Calculated properties

According to RPBE+D3, a 2D slab of Sn<sub>2</sub>SSe<sub>3</sub> (P-3m1, trigonal) (2L) has an ionization potential (IP) of 6.0 eV.
At the r2SCAN level, vacancy-ordered double perovskite Rb<sub>2</sub>PdCl<sub>6</sub>(111) (11.4 Å thick) shows an ionization potential (IP) of 7.0 eV.
At the PBE+D3(BJ) level, ZnSiN<sub>2</sub>(11-20) (R3m, rhombohedral) (9.3 Å thick) shows an ionization potential (IP) of 5.4 eV.
According to PBEsol, CdHgSe<sub>2</sub>(11-20) (P3m1, trigonal) (8.7 Å thick) has an ionization potential (IP) of 5.6 eV.
At the PBE level, the (100) surface of CaCdF4 (Pmmn) (3.9 Å film) shows an ionization potential (IP) of 7.4 eV.
At the PBE+D3 level, a 2D slab of CdI2-type MgI<sub>2</sub> (layer number N = 1) shows an ionization potential (IP) of 6.4 eV.
At the LAK level, the (110) surface of MgO (Fm-3m) (13.4 Å film) shows an ionization potential (IP) of 4.9 eV. As measured, MgO (Fm-3m) has an ionisation energy of 6.7 eV (MIES).
According to PBE, Te-I(0001) (6.0 Å thick) has an ionization potential (IP) of 5.3 eV. Experiment gives Te (P3121) an ionisation energy of 4.9 eV (photoemission threshold).
According to r²SCAN+rVV10, a 2D slab of Hf<sub>2</sub>ZrSe<sub>4</sub>Te<sub>2</sub> (C2/m, monoclinic) (layer number N = 1) has an ionization potential (IP) of 5.0 eV.
According to PBE0@PBE, a 2D slab of InGaSSe (remark: doubtful) has an ionization potential (IP) of 6.7 eV.
According to HSE06@PBE, Ge<sub>2</sub>Si(11-20) (P3m1, trigonal) (H-capped slab of thickness 5.9 Å) has an ionization potential (IP) of 5.1 eV.
According to r²SCAN+D3(BJ), a 2D slab of Mo<sub>2</sub>S<sub>3</sub>Te (Cm, monoclinic) (2L) (remark: doubtful) has an ionization potential (IP) of 6.1 eV.
According to SCAN, a 2D slab of SbBr<sub>3</sub> (C2/m, monoclinic) (2L) has an ionization potential (IP) of 6.9 eV.
According to PBEsol, a film, in (100) orientation, of SiO<sub>2</sub> (~8 Å thick, outermost O replaced by S) has an ionization potential (IP) of 6.6 eV.
At the r2SCAN level, Al<sub>3</sub>As<sub>2</sub>Sb(11-20) (P3m1, trigonal) (4.1 Å thick) shows an ionization potential (IP) of 5.7 eV.
At the PBE level, B2 KCl(110) (Pm-3m, cubic) (8.1 Å thick) shows an ionization potential (IP) of 5.5 eV. Experiment gives KCl (Fm-3m) an ionisation energy of 8.72 eV (photoelectric threshold).
According to HSE06@PBE, RbInBr<sub>4</sub>(010) (P2<sub>1</sub>/c, monoclinic) (7.2 Å thick) has an ionization potential (IP) of 7.3 eV.
According to r2SCAN, rhombohedral CsGeCl<sub>3</sub>(11-20) (11.6 Å thick) has an ionization potential (IP) of 5.9 eV.
According to HSE06@PBE, Li<sub>3</sub>AlGa<sub>2</sub>S<sub>3</sub>Se<sub>3</sub>(010) (Cm, monoclinic) (11.0 Å thick) has an ionization potential (IP) of 6.3 eV.
According to SCAN, a sheet of WS3 (P4/ncc) (2 layers) has an ionization potential (IP) of 6.1 eV.
At the r2SCAN level, In<sub>2</sub>CS(11-20) (R3m, rhombohedral) (7.7 Å thick) shows an ionization potential (IP) of 5.0 eV.
At the r2SCAN level, ScZn<sub>2</sub>Te<sub>3</sub>H(11-20) (P-6m2, hexagonal) (7.8 Å thick) shows an ionization potential (IP) of 5.5 eV.
At the HSE06@PBE level, a 2D slab of WSSe (P-3m1, trigonal) (3L) (remark: doubtful) shows an ionization potential (IP) of 5.4 eV.
At the PBEsol+D3(BJ) level, a sheet of CaH2O2 (P-3m1) (2 layers) shows an ionization potential (IP) of 4.8 eV.